First-principles data

According to r2SCAN+U, chromium rhenium oxide (Cr₂ReO₆) [P4₂/mnm, #136] has a CBM effective mass of 1.20 m0.
According to r²SCAN, intermetallic MgPdCuAl [F4̄3m, #216] has a ΔEf of -0.52 eV per atom.
According to r2SCAN+rVV10, C₂₄H₃₂N₈O₆S₂ [P1̄, #2] has a ΔEf of -0.18 eV per atom.
According to r²SCAN, La₂Rh₄Sb₃As [P4̄m2, #115] has a calculated band gap Eg of 0.00 eV.
According to HSE06, Li2PaTiSe4 [P2/m] has a calculated smallest valence-to-conduction band separation at the same k-point of 0.51 eV.
According to r²SCAN, intermetallic HfIrPdAl [F4̄3m, #216] has a Bader partial charge averaged over Hf sites of 1.81 e, a Bader partial charge averaged over Ir sites of -2.41 e, a Bader partial charge averaged over Pd sites of -1.11 e and a Bader partial charge averaged over Al sites of 1.71 e.
According to r²SCAN, intermetallic PdAg₂Au [P4/mmm, #123] has a C11 of 161 GPa, a C12 of 123 GPa, a C13 of 119 GPa, a C33 of 161 GPa, a C44 of 50.4 GPa and a C66 of 50.9 GPa.
According to r²SCAN, L12 TiZn₃ has a R(450 nm) of 35 %, a R(550 nm) of 40 %, a R(633 nm) of 54 % and a R(650 nm) of 55 %.
According to r²SCAN, Y₆PN₂S₂ [C2/m, #12] has a Bader partial charge averaged over Y sites of 1.57 e, a Bader partial charge averaged over P sites of -2.03 e, a Bader partial charge averaged over N sites of -2.07 e and a Bader partial charge averaged over S sites of -1.61 e.
According to r²SCAN, zirconium cobalt germanide (Zr₄CoGe₃) [Pm, #6] has a net spin moment of 0.00 μ_B/atom.
At the r²SCAN level, intermetallic La₂Zn₅In [Cmcm, #63] shows a worst-axis resistivity scaling figure of merit ρ0 × λ of 31.8 ×10⁻¹⁶ Ω m².
At the r²SCAN level, RbLiPbSe2 [C2/m] shows a r2SCAN-calculated gap in the absence of spin-orbit effects of 1.79 eV.
According to r²SCAN, Cr3RuIr4 [Pmma] has a magnitude of the Ru spin magnetic moment with spin-orbit coupling of 0.87 μB.
At the r²SCAN level, lithium manganese vanadium sulfide (Li₃Mn₃VS₈) [R3̄m, #166] shows a ΔEf of -1.11 eV per atom.
At the r2SCAN+U level, bismuth iron oxide (Bi₃FeO₆) [Cmc2₁, #36] shows a CBM effective mass of 1.80 m0.
At the r²SCAN level, intermetallic La₃Y₂Mg [P4/mmm, #123] shows a Fermi-level DOS projected onto La 5d orbitals (per eV per La atom) of 0.91, a Fermi-level DOS projected onto La 4f orbitals (per eV per La atom) of 0.090 and a Fermi-level DOS projected onto Y 4d orbitals (per eV per Y atom) of 0.65.